DFT results

## interstitial oxygen close to the interface between Al₂O₃ and GaN(0001), 3.8 Å into the amorphous Al2O3 from interface 1, the Ga face, (0001), of GaN against Al2O3, bonded to 2 Al + 1 Ga at charge 0, bonded to 2 Al + 1 Ga at charge -2
TASK results
remark: one site in one model; one charge is only metastable; includes a wider rearrangement of the stack; the defect moves or rebonds away from this site; the same calculation in HSE06 missed its lab check
energy of the -1/-2 transition level relative to the valence-band edge of GaN: -0.04 eV

## a Ga vacancy near the interface of pseudomorphic Al0.5Ga0.5N on GaN(0001), 6.2 Å into the GaN from interface 1, the Ga face, (0001), of GaN against Al0.5Ga0.5N, at a site bonded to 4 N
TASK results
remark: one site in one model; one charge is only metastable; the defect moves or rebonds away from this site; the same calculation in HSE06 missed its lab check
energy of the +4/+3 transition level relative to the valence-band edge of GaN: -0.40 eV

## Ga vacancy near the pseudomorphic Al₀.₂₅Ga₀.₇₅N/GaN(0001) interface, 1.6 Å into GaN from interface 2, N-face GaN (000-1) / Al₀.₂₅Ga₀.₇₅N, 4-fold N coordination
TASK results
remark: one site in one model; the defect moves or rebonds away from this site; the same calculation in HSE06 missed its lab check
energy of the +3/0 transition level relative to the valence-band edge of GaN: 0.13 eV

## V_N defect in the interface region of SiO₂ on GaN(1-100), in the GaN, 0.5 Å away from interface 1
r2SCAN results
remark: one site in one model; includes a wider rearrangement of the stack; the carrier is trapped on other atoms nearby; the same calculation in HSE06 missed its lab check
energy of the +1/0 transition level relative to the valence-band edge of GaN: 2.26 eV

## an O vacancy near the interface of Al2SiO5 on GaN(0001), 3.0 Å into the amorphous Al2SiO5 from interface 1, the Ga face, (0001), of GaN against Al2SiO5, at a site bonded to 1 Al + 1 Si
HISS results
remark: one site in one model; a metastable level in HSE06; the same calculation in HSE06 missed its lab check
energy of the +1/0 transition level relative to the valence-band edge of GaN: 1.86 eV

## an O vacancy near the interface of HfO2 on GaN(0001), 0.8 Å into the amorphous HfO2 from interface 1, the Ga face, (0001), of GaN against HfO2
HISS results
remark: one site in one model; a metastable level in HSE06; includes a wider rearrangement of the stack; the same calculation in HSE06 missed its lab check
energy of the +1/0 transition level relative to the valence-band edge of GaN: 2.44 eV

## F on N's site with added H near the interface of Si3N4 on the polar faces of GaN, 1.2 Å into the GaN from interface 1, the Ga face, (0001), of GaN against Si3N4
HISS results
remark: one site in one model; a metastable level in HSE06; includes a wider rearrangement of the stack; its rebonding leaves an atom further out short of a bond; the same calculation in HSE06 missed its lab check
energy of the 0/-1 transition level relative to the valence-band edge of GaN: 3.64 eV